Computed values

Compound & Case & Method & Remark & Core-level Al 2p3/2 binding-energy shift (relative to the substrate's own line) [eV] \\
\hline
bare alpha-Al2O3 (0001) & surface Al atom (bonded to 3 O, and to I of the adsorbate; 0.5 Å above the adsorbate-free surface's top heavy atom) beside reacted HI (split into I (on Al) and H (on O)), coverage 0.73 per nm² & HSE06 ΔSCF on r²SCAN+rVV10 geometries & its lab check passed, but had no case like this; other products may be lower & -0.02 \\